First-principles data

## β-platinic oxide (Pnnm)
r²SCAN results
volumetric mass density: 11.72 g/cm^3
energy relative to competing phases: -172 meV per atom
cohesive energy: 4.38 eV/atom
observed: PtO2 (P-3m1): density = 10.2 g/cm³

## Si: silicon with 2 Pd and 1 H added, in charge state +1, structure a65205
r²SCAN results
energy change from the start: -0.77 eV

## Eu2O2I (P-3m1)
r²SCAN results
calculated energy band gap: 0.00 eV

## YPtIn (P-62m)
r²SCAN results
formation energy from the elements: -1.13 eV/atom

## InCl3 (C2/m), (111) surface
r²SCAN+rVV10 results
surface formation energy: 0.25 J m-2

## doped GaP layer (d = 0.92 µm, N = 1·10¹⁵ cm⁻³)
GGA-PBEsol results
formation enthalpy from the binaries: 0.0 meV per atom

## TlI (Cmcm), Te on I's site
the study of a defect (r²SCAN+rVV10, against HSE06's band edges, with one trapped carrier's self-interaction removed) results
energy of formation of the defect with the Fermi energy at the gap centre, in the growth limit that favours it: 0.32 eV

## In2O3: In2O3 with 4 F added and 1 O removed, in charge state −1, structure 26af9a
PBEsol results
energy change from the start: -0.07 eV